First-principles data

SnO (Pmn21), +3.6% shear strain between [001] and [010]; r²SCAN+D3(BJ) (remark: doubtful: the differences between the cells may be largely numerical noise or rounding); electron band mass: 0.35 m0